Computed values

| Compound | Space group | Case | Theory | Unit-cell parameter a [Å] | Length of lattice vector b [Å] | Unit-cell parameter c [Å] | Density ρ [g cm⁻³] | Average nearest-neighbor distance [Å] | Minimum first-shell distance around Ge [Å] |
|---|---|---|---|---|---|---|---|---|---|
| ZnGeCSe | I2₁2₁2₁ | (100) in-plane biaxial strain of +1.5% | DFT-PBEsol | 4.834 | 5.179 | 10.76 | 5.646 | 2.110 | 1.967 |